First-principles data

* In2GaP3 (space group Imm2), gap: name G₀W₀ from r²SCAN gap 1.662 direct_gap 1.662, wavelength: 589: Independent particles on r2SCAN's bands photon energy at which absorption reaches 1 per μm 1.76 eV, long-wave refractive index by independent particles 3.01